Crystal, Space group, System, Theory, Remark, Result
Ag2Cu3In, Cm, -, DFT (LDA), -, density of states within about 0.2 eV of the Fermi level 0.302 states/eV per atom
rhombohedral Br6MoRb, R-3m, -, hybrid DFT (HSE06), -, largest spin moment on one atom 0.942 μB
trigonal Cd4S5SeZn2, P3m1, "neutral cadmium vacancy (site 4 of 4), 36-site supercell", DFT (LDA), doubtful, net spin moment of the cell 0.000 μB
trigonal AuInY, P31m, "neutral indium on the yttrium site, 27-site supercell", DFT-PBEsol, -, density of states within about 0.4 eV of the Fermi level 0.421 states/eV per atom
rhombohedral Ba2O6PrSb, R-3, -, HSEsol, doubtful, calculated widest gap near the Fermi level 3.394 eV; calculated gap between filled and empty levels 3.394 eV
monoclinic BC4CsN4, C2/c, "germanium dopant on a boron site, substituted fraction x = 1/4", DFT (LDA), -, net spin moment of the cell 1 μB; largest spin moment on one atom 0.348 μB
Mn5Si3-type Zr5Si3, P63/mcm, "Fe substituting for Zr (8-fold site), 1 in 20", PBEsol+DMFT, -, largest lasting moment of a d shell in the paramagnet 1.823 μB; largest instantaneous moment of a d shell 2.335 μB
orthorhombic Ca2CdSb2(110) slab, Pnma, 7.7 Å thick film, r2SCAN+rVV10, doubtful: it includes the strain energy of another functional's geometry, surface energy 0.93 J/m2
monoclinic LaRhSr2, Cm, "neutral native lanthanum interstitial, 36-atom cell, chemical potentials of the pure elements", DFT (r2SCAN), -, defect formation energy 0.96 eV
tetragonal Ge2La2OY2(100) slab, I4/mmm, 11.3 Å thick film, HISS, -, work function 3.07 eV
hexagonal GeNbTi, P-62m, -, DFT (r2SCAN), -, density of states within about 0.4 eV of the Fermi level 0.734 states/eV per atom
trigonal CeCu2LiP2(11-20) slab, P-3m1, 7.9 Å thick film, PBEsol+SOC, -, net moment 0.14 μB/atom
permingeatite (Cu3SbSe4), -, "calcium dopant on an antimony site, substituted fraction x = 1/4", DFT-PBEsol, -, density of states within about 0.4 eV of the Fermi level 0.522 states/eV per atom
monoclinic AsBaO5Sc, C2/c, "neutral scandium vacancy, 32-site supercell", hybrid DFT (HSE06), -, mean outward shift of the defect site's first shell of neighbours 0.208 Å; largest shift of a host atom 1.126 Å
tetragonal C3TiZr2, I4/mmm, "tungsten dopant on a titanium site, substituted fraction x = 1/5", DFT (r2SCAN), -, lattice constant a 3.258 Å; lattice constant c 13.73 Å; mean distance from the doped site to its 6 nearest neighbours 2.234 Å; change in volume per atom -0.368 %
orthorhombic FePbSn, Ima2, -, PBEsol+DMFT, -, largest lasting moment of a d shell in the paramagnet 2.069 μB; largest instantaneous moment of a d shell 2.466 μB
Ba2CuP2O8, C2/m, -, hybrid DFT (HSE06), not the ground state, volume 16.1 Å³/atom
hexagonal AlGaInN3, P63mc, -, DFT (LDA), -, calculated widest gap near the Fermi level 0.981 eV; calculated gap between filled and empty levels 0.981 eV
trigonal ordered Mg0.5Cd0.5S0.75Te0.25(11-20) slab, P3m1, 10.5 Å thick film, vdW-DF2, -, electron affinity 4.26 eV
monoclinic AgGa2IS3, Cm, "nitrogen dopant on a sulfur site (next to 2 Ag and 2 Ga), substituted fraction x = 1/15", DFT (r2SCAN), -, net spin moment of the cell 1 μB; largest spin moment on one atom 0.354 μB
tetragonal FePt9Rh2, P4/mmm, "zinc dopant on an iron site, substituted fraction x = 1/4", DFT (r2SCAN), -, density of states within about 0.4 eV of the Fermi level 1.161 states/eV per atom; spin polarisation near the Fermi level -2.91 %; net spin moment of the cell 22.08 μB; largest spin moment on one atom 3.589 μB
InO4V-I, -, "tantalum dopant on a vanadium site (site 1 of 2), substituted fraction x = 1/4", DFT (r2SCAN), -, calculated widest gap near the Fermi level 3.499 eV; calculated gap between filled and empty levels 3.499 eV
tetragonal HfMnPd14, P4/mmm, -, PBEsol+DMFT, "doubtful: differences from other cells or methods may come from unequal k-meshes, smearings or other settings", largest lasting moment of a d shell in the paramagnet 3.934 μB; largest instantaneous moment of a d shell 4.018 μB
tetragonal CoGe2Ti(100) slab, P4/nmm, 9.2 Å thick film, optPBE-vdW, doubtful: it includes the strain energy of another functional's geometry, surface energy 1.69 J/m2
monoclinic Au4Bi2Ge, P21/m, "neutral gold on the bismuth site (next to 6 Au and 1 Ge), 28-site supercell", DFT-PBEsol, -, density of states within about 0.4 eV of the Fermi level 0.400 states/eV per atom
cubic H6K3Re, Fm-3m, "strontium dopant on a potassium site (6-fold site), substituted fraction x = 1/12", DFT-PBEsol, -, substitution energy -0.78 eV
cubic Fe4HfPt, F-43m, "neutral platinum on the iron site, 24-site supercell", DFT (r2SCAN), -, mean outward shift of the defect site's first shell of neighbours 0.070 Å; largest shift of a host atom 0.089 Å
orthorhombic GaMgS4Sc, Imma, "oxygen dopant on a sulfur site (next to 1 Ga, 1 Mg and 2 Sc), substituted fraction x = 1/16", hybrid DFT (HSE06), -, lattice constant a 7.185 Å; lattice constant b 7.307 Å; lattice constant c 10.41 Å; mean distance from the doped site to its 4 nearest neighbours 2.283 Å; change in volume per atom -3.044 %
tetragonal ordered Rb0.5Li0.5Cl(100) slab, P4/nmm, 7.1 Å thick film, hybrid DFT (HSE06), -, calculated band gap 5.92 eV
NbMo3S3Se5, Cm, "Te substituting for Se (site 3 of 5), 1 in 10", r2SCAN+D3(BJ)+SOC, -, density of states within about 0.4 eV of the Fermi level 0.324 states/eV per atom
orthorhombic Nb5Sn(100) slab, Cmmm, 9.2 Å thick film, EV93, -, density of states within about 0.2 eV of the Fermi level 0.960 states/eV per atom
monoclinic GaIn3N6Sc2, C2/m, -, WC, -, mean electron mass 0.21 m_e